* hydroxylated (101) face of α-cristobalite SiO<sub>2</sub> with 4.9 OH nm⁻² present as single silanols, band of the Zn-O stretch of OH bonded to Zn (mixed with the Zn-O stretch of O bonded to Si and Zn; motion of the slab's own bonds; one mode per cell) at the reacting site before the step Zn-O-H* + Hf(NMe2)4 → Zn-O-Hf(NMe2)3* + HNMe2 (earlier: ZnMe2 binds at O-H and loses Me as CH4, then H2O replaces the grafted group's Me with OH, releasing CH4), 1.6 nm² cell: r2SCAN+rVV10 (remark: not checked against measurements; less sure, as it couples to atoms that were held) infrared intensity per cell for polarization perpendicular to the surface 6.2 km/mol
* Si(111), with one Cl on each top Si atom, surface Cl atom (bonded to Ru of the adsorbate; 2.3 Å above the adsorbate-free surface's top heavy atom) beside reacted RuO4 (split into ClO2Ru (with Cl from the slab, on Si) and 2 × O (on Si)), coverage 0.87 per nm²: PBEsol ΔSCF on r2SCAN+rVV10 geometries (remark: its lab check passed, but had no case like this; other products may be lower; less sure, as electrons probably drifted into a level that the hole pulls down) E<sub>B</sub>(Cl 2p3/2) (adsorbate-free surface E<sub>vac</sub> = 0, calibrated to one experimental line) 203.89 eV
* ferroelectric orthorhombic hafnium oxide, Y–Si defect pair (Y<sub>Hf</sub>–Si<sub>Hf</sub>), charge 0, spin 1/2, about C1 symmetry, nucleus: O with 1 Si at 1.71 Å and 3 Hf at 2.28 to 2.72 Å, 2.53 Å from the atom with the most spin: HSE06 (remark: a lower, rearranged state exists; the electron may be partly the host's own) local p-channel spin population (PAW-sphere projection) 0.023 electrons
* dimerized Si<sub>0.5</sub>Ge<sub>0.5</sub>(100)-(2×1) with all dimer atoms singly capped by chlorine, etch step (*Si)SiCl3 → *SiCl + SiCl2(g) (SiCl2 leaving; once the site has reacted with 2 HCl), at the Si that starts bonded to Cl at 2.04, Cl at 2.04, Cl at 2.04 and Si at 2.38 Å, whose 2.04 Å bond breaks, whose 2.38 Å bond breaks, 1.22 nm² cell: HSE06-D3(BJ)//r2SCAN+rVV10 (remark: includes the strain of a crowded layer; its k-points omit Γ, so the gap may be too wide; one random arrangement of the alloy) theoretical pre-reaction bandgap of the thin slab with surface states 2.07 eV, slab valence band maximum (VBM) including surface states, relative to vacuum, before reaction -6.56 eV, lowest unoccupied level of the slab relative to the vacuum level before reaction -4.49 eV, theoretical E<sub>g</sub> of the thin slab at the TS, surface states included 2.00 eV
* vacuum-separated Hf<sub>0.5</sub>Zr<sub>0.5</sub>O<sub>2</sub> (111) slab containing 6 cation planes and constructed from the non-centrosymmetric orthorhombic structure (space group Pca2_1), polar axis c, Hf and Zr in alternate planes, with 1 × (OH⁻ added on the positive face and H⁺ added on the negative face), doped with 2 Y for Hf and 1 O vacancy per 45 Å² cell, dopants in the outermost cation layer at the polarization's negative face: one-shot HSE06 on r2SCAN+rVV10 orbitals and geometries (remark: not checked against measurements; includes a lasting rearrangement of the host) energy to dissolve bixbyite Y<sub>2</sub>O<sub>3</sub> in the host and precipitate monoclinic HfO<sub>2</sub> -0.457 eV per Y
* the reactant complex of the gas-phase oxidative addition Ru(CH2CHCH2)2 + H2O → RuH(CH2CHCH2)2(OH), singlet: r2SCAN-D4//ωB97X-D3(BJ) (remark: not checked against measurements) enthalpy change from the free reactants at 298 K -58.6 kJ/mol
* CuAu-I ordered In<sub>0.5</sub>Ga<sub>0.5</sub>As, H–Sn defect pair (H<sub>i</sub>–Sn<sub>In</sub>), In and Ga in alternate (001) planes (the real alloy is mostly random), charge 0, Cs symmetry, local vibrational mode: the highest of 3, mainly a stretch of Sn-H: r²SCAN deuterium isotopic shift Δν in the harmonic approximation (D substituted for the defect H) -417.3 cm^-1, H/D wavenumber ratio in the harmonic approximation on deuteration of the defect 1.410
* single Bi adatom at an A step (with a square microfacet) of Re(0001): transition-state theory on RPBE with r2SCAN+rVV10's prefactor (remark: the same calculation in r2SCAN+rVV10 missed its lab check on barriers) jump rate per path parallel to the step at its foot, 25 °C 5.7 s⁻¹, jump rate per path parallel to the step at its foot, 100 °C 1200 s⁻¹, jump rate per path parallel to the step at its foot, 250 °C 570000 s⁻¹, jump rate per path parallel to the step at its foot, 400 °C 1.7e+07 s⁻¹
* amorphous 1:2:1 indium-gallium-zinc oxide, H atom (neighbours Ga at 1.65 Å (which has 3 O), Zn at 1.76 Å (3 O); nearest O at 2.59 and 2.68 Å) at an O vacancy holding one H (charge 0; as H on metal; the missing O was bonded to 2 Ga and 1 Zn; nearest metals Zn at 1.7 Å, Ga at 1.9 Å, Ga at 1.9 Å, Ga at 3.1 Å and Zn at 3.3 Å): r²SCAN (remark: a learned potential made the glass; it may ionize in a larger cell; this form is never the stable one in HSE06) spin-up minus spin-down s-electron count in the atomic PAW sphere 0.034 electrons
* silicon interstitial close to the SiO<sub>2</sub>/Si<sub>3</sub>N<sub>4</sub> interface, 2.3 Å into the amorphous Si3N4 from interface 1, bonded to 2 N at charge +2, bonded to 1 N + 3 Si at charge -2: r²SCAN (remark: one site in one model; includes a wider rearrangement of the stack; the same calculation in HSE06 missed its lab check) (0/-1) charge transition level above the VBM of amorphous Si<sub>3</sub>N<sub>4</sub> 2.29 eV
* amorphous Ga-Zn oxide (Ga:Zn = 2:1), O atom (neighbours Ga at 1.89 Å (which has 4 O), Ga at 1.92 Å (4 O), Ga at 1.94 Å (4 O); 2.19 Å from the defect) at an O vacancy (charge +2; the missing O was bonded to 3 Ga; nearest metals Ga at 1.7 Å, Ga at 1.9 Å, Ga at 2.5 Å, Ga at 3.3 Å and Zn at 3.3 Å): r2SCAN with a full core hole (remark: such values missed their lab check; a learned potential made the glass; includes a lasting rearrangement of the glass) O K-edge XANES onset shift (same atom, with defect minus without) 0.45 eV, change in oxygen K-edge X-ray absorption centroid energy from that of the same atom without the defect -0.33 eV
* bare monoclinic ZrO2(-111), N atom (bonded to 2 C and Si, and to Zr of the surface) of intact adsorbed SiH2(NEt2)2, coverage 0.75 per nm²: r2SCAN on r2SCAN+rVV10 geometries ground-state Bader charge of N -1.48 e, N Bader charge (core-hole state, incl. hole charge) -1.31 e, core-hole-induced increase in the adsorbate's Bader electron count (overestimates CT) 0.21
* Ag substituting for Cu at the coincidence interface of Al-terminated θ-CuAl<sub>2</sub>(001) with two sheets of graphene, one solute atom per 1.08 nm², matched at 3:20 surface cells, rotated by 15°, graphene strained by 3.5% and -0.4%: RPBE+D4 (remark: not checked against measurements; an idealized interface, with no sites tried inside the graphene; its dispersion energy is unsure; its electronic state is unsure) ΔE<sub>seg</sub> for the lowest-energy segregation site, bulk CuAl<sub>2</sub> substitutional reference (negative = attractive) -0.49 eV
* C transport along the (20-21)/[1-210] symmetric tilt grain boundary in hexagonal close-packed Ru: GGA-PBEsol (remark: the same calculation in r2SCAN missed its lab check) relative energy of substitutional C, referenced to the most stable C state there 1.73 eV, energy of C in the interstitial position above its ground-state configuration there 0.00 eV
* slab of Ge(111) whose top-layer atoms are each capped with one H, etch step (*Ge)GeBr3 → *GeBr + GeBr2(g) (GeBr2 leaving), 1.25 nm² cell: transition-state theory on rev-vdW-DF2//r2SCAN+rVV10 (remark: r2SCAN+rVV10 missed its lab check on barriers) decadic logarithm of the rate coefficient in s⁻¹ for passage over the barrier at 25 °C -0.8, decadic logarithm of the rate coefficient in s⁻¹ for passage over the barrier at 250 °C 5.0, decadic logarithm of the rate coefficient in s⁻¹ for passage over the barrier at 600 °C 8.1
* bare (110)-oriented RuAl surface, ordered monolayer of C6H6O (R-OH → RO* + ½ H2, R = phenyl), 3.99 molecules per nm², 2 per cell: r2SCAN+rVV10 on rev-vdW-DF2 geometries (remark: not checked against measurements; r2SCAN+rVV10's magnetism here may be an artefact) per-molecule reaction energy ΔE<sub>r</sub> (from the uncoated surface and gaseous reactant, ΔE<sub>r</sub> < 0 favorable) -1.46 eV, work function of the bare surface 4.82 eV
* substitutional Li on the Ni site in amorphous Ni<sub>50</sub>Zr<sub>50</sub>, mean over sites: PBEsol on r2SCAN geometries (remark: not checked against measurements; a learned potential made the glass; only 1 site gave a value; sites were chosen for an easy hop of the host's atom) E<sub>bind</sub> to an adjacent Ni vacancy (> 0 for attraction) -0.10 eV, activation barrier for a jump into an adjacent vacant Ni site 0.18 eV
* β-gallium oxide, H–Be defect pair (H<sub>i</sub>–Be<sub>Ga</sub>), charge +1, spin 1/2, on the Ga site with 4 O at a mean 1.84 Å, about C1 symmetry, nucleus: Ga with 6 O at 1.91 to 2.11 Å, 2.11 Å from the atom with the most spin: DD-PBE0 on HSE06 geometries ⁶⁹Ga quadrupolar coupling constant C<sub>Q</sub> 16.0 MHz, local spin population from Voronoi analysis -0.005 electrons
* the aqueous cleavage of the Ge-Si bond of Ge(SiH3)3-SiH3 (a cluster model of SiGe) by NH2O⁻, 3 further explicit waters, etchant at 1 mol/L, direct path with no adduct: LC-ωPBE-D3(BJ)/SMD//B3LYP-D4 (remark: this method missed its lab check; the change with temperature is unreliable; rough, as its top isn't a saddle; ωB97M-V's barriers for Ge and SiGe are far above those from measured etch rates) log10 of the Eyring rate constant per bond (s⁻¹) at 80 °C and 1 M etchant -12.3
* N on O's site with added F near the interface of amorphous SiO2 on amorphous InGaZnO4, 1.3 Å into the amorphous InGaZnO4 from interface 1: HISS (remark: one site in one model; a metastable level in HSE06; includes a wider rearrangement of the stack; an unsure charge correction; its depth differs with its charge; the same calculation in HSE06 missed its lab check) (+6/+5) charge transition level above the VBM of amorphous InGaZnO<sub>4</sub> 2.27 eV, (+3/+2) charge transition level above the VBM of amorphous InGaZnO<sub>4</sub> 1.99 eV
* a C dangling bond (backed by three Si) near the interface of Al2O3 on 4H-SiC(0001), 0.9 Å into the 4H-SiC from interface 2, the C face, (000-1), of 4H-SiC against Al2O3, total charge 0, reaction: C-H + H′2 → C-H′ + HH′: r2SCAN+rVV10 (remark: one path at one site in one model; the same calculation in HSE06 missed its lab check) initial-state energy relative to the isolated neutral passivated site and gas-phase H<sub>2</sub> 0.48 eV, transition-state energy E<sub>TS</sub> referenced to the isolated neutral passivated dangling bond and H<sub>2</sub>(g) 1.95 eV, final-state energy relative to the isolated neutral passivated site and gas-phase H<sub>2</sub> 0.47 eV
* (100) surface of MgO, initially bare, where 5.7 O per nm² are each replaced by 2 F, recoil ejection of MgF from the surface, kick along the outward normal to the group MgF as a whole with ligands that it shared with its neighbours, which has 1 Mg-O, 3 Mg-F and 2 F-Mg bonds to the surface and whose Mg lies 0.16 Å below the highest atom, 1.41 nm² cell at 0 K, one trajectory after a recoil of 16.85 eV: r2SCAN molecular dynamics perpendicular kinetic energy E<sub>⊥</sub> of MgF at 6.25 fs 15.95 eV, perpendicular kinetic energy E<sub>⊥</sub> of MgF at 12.56 fs 14.27 eV, perpendicular kinetic energy E<sub>⊥</sub> of MgF at 18.97 fs 12.29 eV, perpendicular kinetic energy E<sub>⊥</sub> of MgF at 25.47 fs 10.43 eV, perpendicular kinetic energy E<sub>⊥</sub> of MgF at 33.14 fs 8.66 eV, perpendicular kinetic energy E<sub>⊥</sub> of MgF at 41.96 fs 7.09 eV
* Si vacancy near the Si<sub>3</sub>N<sub>4</sub>/Si(111) interface, 1.7 Å into the Si from interface 1, at a site bonded to 4 Si: HSE06 (remark: one site in one model; one charge is only metastable; the defect moves or rebonds away from this site; this method missed its lab check) +2/0 trap level above the silicon valence band edge -0.24 eV, separation of the Si conduction-band bottom from the +2/0 charge-state transition level, E<sub>CBM</sub> − ε 1.37 eV, (+2/0) charge transition level above the VBM of amorphous Si<sub>3</sub>N<sub>4</sub> 1.24 eV, energy from the +2/0 transition level up to the amorphous Si<sub>3</sub>N<sub>4</sub> CBM 3.20 eV, +1/0 trap level above the silicon valence band edge -0.61 eV, separation of the Si conduction-band bottom from the +1/0 charge-state transition level, E<sub>CBM</sub> − ε 1.73 eV
* a Si vacancy near the interface of SiO2 on relaxed Si0.75Ge0.25(001), 1.2 Å into the Si0.75Ge0.25 from interface 1, at a site bonded to 1 Ge + 1 O + 2 Si: HISS (remark: one site in one model; includes a wider rearrangement of the stack; its rebonding leaves an atom further out short of a bond; not converged with the cell's size; the same calculation in HSE06 missed its lab check) 0/-1 trap level above the Si<sub>0.75</sub>Ge<sub>0.25</sub> valence band edge 1.07 eV
* bare Al(111), band of the C-O stretch of CO bonded to Al (mixed with the C-O stretch of CO bonded to Ru; one mode per cell) at the reacting site after the step Ru(dmbd)(CO)3 → Ru(dmbd)(CO)2* + CO* (dmbd = 2,3-dimethylbutadiene), 1.1 nm² cell: rev-vdW-DF2 (remark: the product may have lower forms) d<sub>avg</sub> of the bonds involved in the stretching mode 1.159 Å
* Fe (iron) in Im-3m, no. 229, in shear on (110) along [001], other stresses relaxed: GGA-PBEsol (remark: past the first instability in PBEsol) energy increase ΔE relative to the unsheared crystal at 24.5% shear strain 201.4 meV per atom, energy increase ΔE relative to the unsheared crystal at 28% shear strain 251.0 meV per atom, energy increase ΔE relative to the unsheared crystal at 31.5% shear strain 300.3 meV per atom, energy increase ΔE relative to the unsheared crystal at 35% shear strain 347.5 meV per atom
* InGaZnO<sub>4</sub> (IGZO) in P2/m, no. 10, W–N defect pair (W<sub>In</sub>–N<sub>O</sub>), Ga and Zn ordered in rows, charge +1, spin 1/2, on the In site with 6 O at a mean 2.19 Å and the O site with 1 Ga and 3 In at a mean 2.15 Å, about Cs symmetry, nucleus: W with 1 N at 1.80 Å and 5 O at 2.02 to 2.33 Å, part of the defect and with the most spin: r2SCAN on HSE06 geometries (remark: sensitive to the k-mesh) local spin population from Voronoi analysis 0.753 electrons
* 4H-SiC(1-100) with an overlayer of SiO<sub>2</sub>, interstitial C (charge 0; 1.1 Å into the amorphous SiO2 from the interface; nearest its centre are C at 0.0 Å, O at 1.3 Å and O at 1.3 Å) in a stack: PBEsol on HSE06 geometries (remark: atoms' shifts narrowly missed their lab check; one small model of the interface) defect-induced initial-state O 1s binding-energy shift for one atom 1.3 Å from the defect center (lower-valued of 2 site types at that distance) 1.34 eV, defect-induced O 1s XPS binding energy shift in the initial-state approximation for the one atom of the higher-valued of 2 types located 1.3 Å from the center of the defect 1.87 eV, Si 2p ΔBE due to the defect (initial state, single atom, r = 1.9 Å from the defect centre) 0.27 eV, O 1s ΔBE due to the defect (initial state, single atom, r = 2.5 Å from the defect centre) 0.65 eV, Si 2p ΔBE due to the defect (initial state, single atom, r = 2.6 Å from the defect centre) 0.36 eV, Si 2p ΔBE due to the defect (initial state, single atom, r = 2.8 Å from the defect centre) 0.76 eV
* amorphous Ga-Zn oxide (Ga:Zn = 1:2), Ga atom (bonded to 5 O at 1.91 to 1.99 Å), defect-free, quenched sample 6: HSE06 on r2SCAN geometries (remark: such values missed their lab check; a learned potential made the glass) quadrupole interaction constant C_Q of the ⁷¹Ga nucleus 10.9 MHz
* Ta<sub>2</sub>N (ditantalum nitride) in P-3m1, no. 164, self-supporting film (orientation (0001), thickness 2.94 nm), 18 atomic layers, both faces Ta-terminated and cut 1.26 Å above the next N layer, 300 K, current along [11-20]: r²SCAN (remark: not checked against measurements) ballistic conductance per unit width for a Fermi level shift of -0.2 eV 19.4 G₀/nm, ballistic conductance per unit width for a Fermi level shift of -0.1 eV 19.4 G₀/nm, ballistic conductance per unit width for a Fermi level shift of +0.1 eV 21.4 G₀/nm, ballistic conductance per unit width for a Fermi level shift of +0.2 eV 22.3 G₀/nm
* C in Fd-3m, N on C's site next to interstitial H, net spin 1 μB at charge +1 and 0 μB at charge 0: r²SCAN (remark: this method missed its lab check) charge-state transition level (1+/0) referenced to the VBM 0.42 eV, charge-state transition level (1+/0) under the CBM 3.93 eV
* amorphous 1:4:1 indium-gallium-zinc oxide, Zn atom (bonded to 5 O; 3.14 Å from the defect) at an O vacancy (charge 0; the missing O was bonded to 1 In, 2 Ga and 1 Zn; nearest metals Ga at 1.5 Å, Zn at 1.8 Å, In at 2.3 Å, Ga at 2.8 Å and Zn at 3.1 Å): r²SCAN (remark: not checked against measurements; a learned potential made the glass; with the core hole its sign may differ) Zn 1s BE shift (initial state only) vs. mean Zn BE of the defect-free film 0.20 eV, Zn 1s binding energy shift without final-state effects, relative to the same atom in the absence of the defect 0.11 eV